Calculated properties

[HSE06] Li4CuNpO6 (C2): theoretical band gap = 2.99 eV
[r2SCAN+rVV10] palladium dioxide (Cmce, No. 64) (remark: elastically unstable): ρ = 6.65 g/cc; vs expt.: PdO2 (rutile, P42/mnm): density 7.44 g/cm³ (powder, pycnometric)
[r2SCAN] eta-carbide Mo3Co3C: Bader partial charge averaged over Mo sites = 0.78 e, Bader partial charge averaged over Co sites = -0.25 e, Bader partial charge averaged over C sites = -1.58 e
[r2SCAN] Sr3Al2Sn3 (Cmcm, No. 63): interband ε2 at 3 eV = 19, interband ε2 at 5 eV = 5.1
[r2SCAN+U] NaPuMoO4(SO4) (I-4, No. 82): Bader volume averaged over Na sites = 8.7 Å^3, Bader volume averaged over Pu sites = 17.9 Å^3, Bader volume averaged over Mo sites = 9.9 Å^3, Bader volume averaged over S sites = 3.3 Å^3, Bader volume averaged over O sites = 14.2 Å^3
[r2SCAN] Ba4Cu11Te8S2 (Pm, No. 6): (ρλ)_max (worst transport axis) = 421 ×10⁻¹⁶ Ω m²
[r2SCAN] Ag3BS3 (C2/c): theoretical band gap = 1.46 eV
[r2SCAN] SrCaAgIn (F-43m, No. 216): bulk modulus K = 35 GPa